Calculated properties

SiO₂/Si₀.₅Ge₀.₅(001) system with the in-plane lattice parameter fixed to that of Si, added B atom (bonded to 2 Si at 1.97 to 2.00 Å and 1 Ge at 2.08 Å; 1.2 Å into the Si0.5Ge0.5 from the interface) at a Si dangling bond (backed by two Si and one Ge, a centre of the Pb family) with B in place of the Si (charge 0; 1.2 Å into the Si0.5Ge0.5 from the interface) in a stack by HSE06 hybrid DFT (remark: one small model of the interface; the alloy is an ordered stand-in) -> intrinsic-atomic-orbital (IAO) charge of B (ground state) -0.50 e